Simulation summary

DFT-r2SCAN predicts that rock-salt ScBi (Fm-3m) has a shear modulus of 36 GPa and a Young modulus of 92 GPa.
the relaxation of a second structure type (r²SCAN) gives lithium chloride (P6$_{3}$mc) a ΔE$_{g}$ (DFT, original phase → rock salt) of 0.61 eV and a ΔV/V$_{0}$ (original phase → B1) of -18.3 %.
DFT-r2SCAN gives aluminum arsenite(201) (Pnma) (remark: perhaps lowered by a distortion) a surface energy σ of 0.36 J/m².
DFT-HSE06 predicts that rock-salt manganese(II) oxide has a calculated band-gap energy of 2.94 eV. Measurements on it find a band gap of 3.6 eV (manganosite).
DFT-r2SCAN gives a (11-24) slab of europium zinc germanide EuZnGe (P6$_{3}$/mmc) a surface energy σ of 1.01 J/m².
DFT-r2SCAN predicts that barringerite (diiron phosphide) has a ΔE$_{f}$ of -0.31 eV/atom. In experiments on Fe2P (P-62m), the formation enthalpy is -160.2 kJ/mol, or -0.5535 eV/atom (298 K).
DFT-r2SCAN predicts that Li3Cu13 (Amm2) (remark: the crystal is unstable) has an exothermicity of reaction with solid S of 4.48 eV per S atom.
DFT-HSE06 gives the lithium copper telluride LiCuTe (F-43m) a calculated band-gap energy of 1.98 eV.